Relaxed structures from a DFT study of the fcc Rh(111) / Ti-terminated C49 TiSi2(010) junction

They can include metastable forms and reference structures, such as a clean host or a free molecule. Learned potentials proposed many of the starting structures, and made any amorphous part.

One of the parted halves (Rh60, net moment 13 μB), relaxed in r2SCAN with the first 24 atoms held:
60
Lattice="7.983 0 0 2.8836 9.4274 0 0 0 34" pbc="T T F"
Rh 2.638 1.631 6.5
Rh 5.299 1.631 6.5
Rh 7.96 1.631 6.5
Rh 1.363 3.987 6.5
Rh 4.024 3.987 6.5
Rh 6.685 3.987 6.5
Rh 2.75 6.344 6.5
Rh 5.411 6.344 6.5
Rh 8.072 6.344 6.5
Rh 4.136 8.701 6.5
Rh 6.797 8.701 6.5
Rh 9.458 8.701 6.5
Rh 1.301 0.833 8.692
Rh 3.962 0.833 8.692
Rh 6.623 0.833 8.692
Rh 2.687 3.19 8.692
Rh 5.348 3.19 8.692
Rh 8.009 3.19 8.692
Rh 4.074 5.547 8.692
Rh 6.735 5.547 8.692
Rh 9.396 5.547 8.692
Rh 2.799 7.904 8.692
Rh 5.46 7.904 8.692
Rh 8.121 7.904 8.692
Rh 2.625 0.036 10.875
Rh 5.286 0.036 10.875
Rh 7.947 0.036 10.875
Rh 1.35 2.393 10.875
Rh 4.011 2.393 10.875
Rh 6.672 2.393 10.875
Rh 2.736 4.75 10.875
Rh 5.397 4.75 10.875
Rh 8.058 4.75 10.875
Rh 4.122 7.107 10.875
Rh 6.783 7.107 10.875
Rh 9.444 7.107 10.875
Rh 2.674 1.596 13.061
Rh 5.335 1.596 13.062
Rh 7.996 1.596 13.062
Rh 1.399 3.953 13.061
Rh 4.06 3.953 13.061
Rh 6.721 3.953 13.061
Rh 2.785 6.31 13.062
Rh 5.447 6.31 13.062
Rh 8.108 6.31 13.061
Rh 4.172 8.667 13.061
Rh 6.833 8.667 13.062
Rh 9.494 8.667 13.061
Rh 1.339 0.796 15.212
Rh 4 0.795 15.213
Rh 6.661 0.795 15.213
Rh 2.725 3.152 15.213
Rh 5.386 3.152 15.213
Rh 8.047 3.152 15.213
Rh 4.111 5.509 15.213
Rh 6.772 5.509 15.213
Rh 9.433 5.509 15.213
Rh 2.836 7.866 15.213
Rh 5.497 7.865 15.213
Rh 8.159 7.866 15.213

One of the parted halves (Si36Ti24), relaxed in r2SCAN with the first 24 atoms held:
60
Lattice="7.983 0 0 2.8836 9.4274 0 0 0 34" pbc="T T F"
Ti 2.954 0.351 24.06
Ti 6.095 1.922 24.06
Ti 1.254 3.494 24.06
Ti 4.396 5.065 24.06
Ti 7.537 6.636 24.06
Ti 2.696 8.207 24.06
Si 0.533 1.137 24.672
Si 3.675 2.708 24.672
Si 6.816 4.279 24.672
Si 1.975 5.851 24.672
Si 5.116 7.422 24.672
Si 8.258 8.993 24.672
Si 4.525 1.137 26.244
Si 7.666 2.708 26.244
Si 2.825 4.279 26.244
Si 5.966 5.851 26.244
Si 9.108 7.422 26.244
Si 4.266 8.993 26.244
Ti 6.945 0.351 26.855
Ti 2.104 1.922 26.855
Ti 5.245 3.494 26.855
Ti 8.387 5.065 26.855
Ti 3.546 6.636 26.855
Ti 6.687 8.207 26.855
Ti 7.665 2.711 17.449
Ti 2.826 4.279 17.45
Ti 4.524 1.137 17.45
Ti 5.968 5.849 17.45
Ti 9.108 7.424 17.451
Ti 4.266 8.994 17.452
Si 6.945 0.353 17.609
Si 2.103 1.923 17.627
Si 5.245 3.493 17.592
Si 8.388 5.066 17.606
Si 3.546 6.636 17.63
Si 6.687 8.207 17.61
Si 2.954 0.348 19.36
Si 6.094 1.926 19.354
Si 1.253 3.498 19.359
Si 4.399 5.059 19.357
Si 7.538 6.636 19.357
Si 2.695 8.212 19.361
Ti 0.534 1.139 20.074
Ti 3.672 2.706 20.074
Ti 6.817 4.28 20.075
Ti 1.977 5.852 20.074
Ti 5.115 7.42 20.074
Ti 8.258 8.994 20.074
Si 4.524 1.137 22.036
Si 7.666 2.709 22.036
Si 2.825 4.279 22.036
Si 5.966 5.851 22.036
Si 9.108 7.422 22.036
Si 4.266 8.993 22.036
Si 6.945 0.352 22.074
Si 2.104 1.923 22.075
Si 5.246 3.494 22.074
Si 8.387 5.066 22.075
Si 3.546 6.636 22.075
Si 6.687 8.207 22.074

One of the parted halves (Si36Ti24, net moment 2.2 μB), relaxed in r2SCAN with the first 24 atoms held:
60
Lattice="7.983 0 0 2.8836 9.4274 0 0 0 34" pbc="T T F"
Ti 2.954 0.351 24.06
Ti 6.095 1.922 24.06
Ti 1.254 3.494 24.06
Ti 4.396 5.065 24.06
Ti 7.537 6.636 24.06
Ti 2.696 8.207 24.06
Si 0.533 1.137 24.672
Si 3.675 2.708 24.672
Si 6.816 4.279 24.672
Si 1.975 5.851 24.672
Si 5.116 7.422 24.672
Si 8.258 8.993 24.672
Si 4.525 1.137 26.244
Si 7.666 2.708 26.244
Si 2.825 4.279 26.244
Si 5.966 5.851 26.244
Si 9.108 7.422 26.244
Si 4.266 8.993 26.244
Ti 6.945 0.351 26.855
Ti 2.104 1.922 26.855
Ti 5.245 3.494 26.855
Ti 8.387 5.065 26.855
Ti 3.546 6.636 26.855
Ti 6.687 8.207 26.855
Ti 4.526 1.137 17.458
Ti 7.667 2.709 17.458
Ti 2.825 4.28 17.459
Ti 5.967 5.851 17.459
Ti 9.108 7.423 17.459
Ti 4.267 8.994 17.459
Si 6.946 0.352 17.712
Si 2.105 1.923 17.706
Si 5.246 3.494 17.719
Si 8.388 5.066 17.71
Si 3.546 6.637 17.712
Si 6.687 8.208 17.714
Si 2.954 0.354 19.394
Si 6.097 1.921 19.395
Si 1.255 3.494 19.392
Si 4.395 5.067 19.395
Si 7.538 6.636 19.394
Si 2.696 8.208 19.394
Ti 0.533 1.137 20.082
Ti 3.676 2.71 20.081
Ti 6.816 4.279 20.08
Ti 1.975 5.851 20.081
Ti 5.118 7.424 20.081
Ti 8.258 8.993 20.081
Si 4.525 1.137 22.043
Si 7.667 2.709 22.043
Si 2.825 4.28 22.043
Si 5.967 5.851 22.043
Si 9.108 7.422 22.043
Si 4.267 8.994 22.043
Si 6.946 0.352 22.076
Si 2.105 1.923 22.076
Si 5.245 3.494 22.076
Si 8.387 5.065 22.076
Si 3.546 6.637 22.076
Si 6.688 8.208 22.077
